aqueous-phase Si–N bond cleavage by H2O in the silicon nitride model cluster Si(OH)3-NH2, model with 2 extra explicit waters, reacting associatively in pure water / DLPNO-CCSD(T)/CBS//B3LYP-D4 plus ωB97M-V/SMD solvation (remark: this method missed its lab check; the change with temperature is unreliable; ωB97M-V's Si-N barriers are far below those from measured etch rates) / log10 of the Eyring rate per bond in s⁻¹ (80 °C, in pure water) 1.3 / log10 of the Eyring rate per bond in s⁻¹ (160 °C, in pure water) 1.7
the aqueous cleavage of the Si-O bond of C6H18O3Si3 (SMILES C[Si]1(C)O[Si](C)(C)[O:2][Si:1](C)(C)O1, between its mapped atoms) by OH⁻, 3 further explicit waters, etchant at 1 mol/L, associative path / LC-ωPBE-D3(BJ)/SMD//B3LYP-D4 (remark: this method missed its lab check; the change with temperature is unreliable) / log10 of the Eyring rate per bond in s⁻¹ (80 °C, 1 mol/L of etchant) 0.4
Si–N scission reaction between F⁻ and a water-solvated silicon nitride cluster (Si(NHSiH3)2(NH2)-NH2), explicit solvation by 3 further H2O, 1 mol dm⁻³ etchant, by an associative mechanism / r2SCAN-D4/SMD//B3LYP-D4 (remark: this method missed its lab check; the change with temperature is unreliable; ωB97M-V's Si-N barriers are far below those from measured etch rates) / log10 of the Eyring rate per bond in s⁻¹ (80 °C, 1 mol/L of etchant) 3.6
water-induced Y–O bond scission in aqueous Y(OH)2(H2O)-OY(OH)2(H2O) (a molecular model of Y2O3), hydrolysis pathway, in pure water, 3 extra water molecules treated explicitly / ωB97M-V/C-PCM//B3LYP-D4 (remark: this method missed its lab check; the change with temperature is unreliable; rough, as its top isn't a saddle; the metal has fewer neighbors than in many solids, so may react far more easily than its film; the metal may hold too few waters; ωB97M-V's barriers on metals are below measured ones; forms with a further bridge, which can be much lower, were left out) / log10 of the Eyring rate per bond in s⁻¹ (80 °C, in pure water) 6.3 / log10 of the Eyring rate per bond in s⁻¹ (160 °C, in pure water) 7.5
H3PO4-aided breaking of the Si-Si bond by H2O under aqueous conditions in silicon modeled as the cluster SiH2(SiH3)-SiH3, with 3 extra water molecules treated explicitly, 1 mol L⁻¹ etchant, direct pathway involving no adduct / PBE0-D3(BJ)/SMD//B3LYP-D4 (remark: this method missed its lab check; the change with temperature is unreliable) / log10 of the Eyring rate per bond in s⁻¹ (80 °C, 1 mol/L of etchant) -9.4 / log10 of the Eyring rate per bond in s⁻¹ (160 °C, 1 mol/L of etchant) -6.9
the aqueous cleavage of the In-N bond of In(OH)F(H2O)-NHIn(OH)2(H2O) (a cluster model of InN) by acid hydrolysis with H3O⁺, 3 further explicit waters, etchant at 1 mol/L, hydrolysis / r2SCAN-D4/SMD//B3LYP-D4 (remark: this method missed its lab check; the change with temperature is unreliable; the metal has fewer neighbors than in many solids, so may react far more easily than its film; the metal may hold too few waters; ωB97M-V's barriers on metals are below measured ones; forms with a further bridge, which can be much lower, were left out) / log10 of the Eyring rate per bond in s⁻¹ (80 °C, 1 mol/L of etchant) 2.3 / log10 of the Eyring rate per bond in s⁻¹ (160 °C, 1 mol/L of etchant) 4.2
aqueous cleavage of the Si-O bond of Si(OH)2-O in the ring Si(OH)2O(SiH2O)3 (a cluster model of SiO2) by acid hydrolysis with H3O⁺, explicit solvation by 3 further H2O, 1 mol dm⁻³ etchant, by an associative mechanism / PBE0-D3(BJ)/SMD//B3LYP-D4 (remark: this method missed its lab check; the change with temperature is unreliable; probably too high, as the hydronium must stay beside the bond) / log10 of the Eyring rate per bond in s⁻¹ (80 °C, 1 mol/L of etchant) -2.1 / log10 of the Eyring rate per bond in s⁻¹ (160 °C, 1 mol/L of etchant) -1.3
Si–N bond cleavage in Si(CH3)(NH2)2-NHSiH3 (a cluster model of SiCN) by F⁻ in aqueous solution, explicit solvation by 3 further H2O, 1 mol dm⁻³ etchant, by an associative mechanism / DLPNO-CCSD(T)/CBS//B3LYP-D4 plus ωB97M-V/SMD solvation (remark: this method missed its lab check; the change with temperature is unreliable; ωB97M-V's Si-N barriers are far below those from measured etch rates) / log10 of the Eyring rate per bond in s⁻¹ (80 °C, 1 mol/L of etchant) -3.1
Si-N bond scission by aqueous H3PO4 in SiF3-N(SiH3)2 (a model cluster for Si3N4), explicit solvation by 3 further H2O, 1 mol dm⁻³ etchant, by an associative mechanism / PBE0-D3(BJ)/SMD//B3LYP-D4 (remark: this method missed its lab check; the change with temperature is unreliable; ωB97M-V's Si-N barriers are far below those from measured etch rates) / log10 of the Eyring rate per bond in s⁻¹ (80 °C, 1 mol/L of etchant) 5.4 / log10 of the Eyring rate per bond in s⁻¹ (160 °C, 1 mol/L of etchant) 4.7
aqueous wet-etch step in which two HF together break the In-O bond of the In2O3 model In(OH)2(H2O)-OIn(OH)2(H2O), 3 additional explicit water molecules, 1 M preassociated etchant, incoming ligand binds to the metal first / PBE0-D3(BJ)/SMD//B3LYP-D4 (remark: this method missed its lab check; the change with temperature is unreliable; the metal has fewer neighbors than in many solids, so may react far more easily than its film; the metal may hold too few waters; ωB97M-V's barriers on metals are below measured ones; forms with a further bridge, which can be much lower, were left out) / log10 of the Eyring rate per bond in s⁻¹ (80 °C, 1 mol/L of preassociated etchant) 7.9
the aqueous cleavage of the Si-N bond of Si(NHSiH3)2(OH)-NHSiH3 (a cluster model of silicon nitride) by OH⁻ with N(CH3)4⁺, 3 further explicit waters, etchant at 1 mol/L, its parts already together, associative path / LC-ωPBE-D3(BJ)/SMD//B3LYP-D4 (remark: this method missed its lab check; the change with temperature is unreliable; ωB97M-V's Si-N barriers are far below those from measured etch rates) / log10 of the Eyring rate per bond in s⁻¹ (80 °C, 1 mol/L of preassociated etchant) 3.5
water-induced Si–N bond scission in aqueous Si(NH2)3-N(CH3)SiH3 (a molecular model of SiCN), model with 3 extra explicit waters, reacting associatively in pure water / ωB97M-V/C-PCM//B3LYP-D4 (remark: this method missed its lab check; the change with temperature is unreliable; probably overstates the barrier, as another protonated group would leave first; ωB97M-V's Si-N barriers are far below those from measured etch rates) / log10 of the Eyring rate per bond in s⁻¹ (80 °C, in pure water) -2.0 / log10 of the Eyring rate per bond in s⁻¹ (160 °C, in pure water) -0.9
the aqueous cleavage of the Si-H bond of SiH(GeH3)F-H (a cluster model of SiGe) by HF2⁻, 3 further explicit waters, etchant at 1 mol/L, associative path / LC-ωPBE-D3(BJ)/SMD//B3LYP-D4 (remark: this method missed its lab check; the change with temperature is unreliable) / log10 of the Eyring rate per bond in s⁻¹ (80 °C, 1 mol/L of etchant) 2.0
Si–O bond cleavage in the silicon oxynitride cluster model Si(NH2)(OH)2-OSiH3 by HF in aqueous solution, explicit solvation by 3 further H2O, 1 mol dm⁻³ etchant, by an associative mechanism / r2SCAN-D4/SMD//B3LYP-D4 (remark: this method missed its lab check; the change with temperature is unreliable; probably overstates the barrier, as another protonated group would leave first) / log10 of the Eyring rate per bond in s⁻¹ (80 °C, 1 mol/L of etchant) 3.2
aqueous-phase hydrolysis of the Si-N linkage by H3O⁺ in the Si(NH2)3-NHSi(CH3)3 cluster representing SiCN, explicit solvation by 3 further H2O, 1 mol dm⁻³ etchant, by an associative mechanism / ωB97M-V/C-PCM//B3LYP-D4 (remark: this method missed its lab check; the change with temperature is unreliable; probably overstates the barrier, as another protonated group would leave first; ωB97M-V's Si-N barriers are far below those from measured etch rates) / log10 of the Eyring rate per bond in s⁻¹ (80 °C, 1 mol/L of etchant) 4.9 / log10 of the Eyring rate per bond in s⁻¹ (160 °C, 1 mol/L of etchant) 6.2
HF-promoted aqueous Si–Br hydrolysis in SiH2(SiH3)–Br (a model cluster for Si after halogen etching), explicit solvation by 3 further H2O, 1 mol dm⁻³ etchant, by an associative mechanism / ωB97M-V/C-PCM//B3LYP-D4 (remark: this method missed its lab check; the change with temperature is unreliable; rough, as its top isn't a saddle) / log10 of the Eyring rate per bond in s⁻¹ (80 °C, 1 mol/L of etchant) 6.2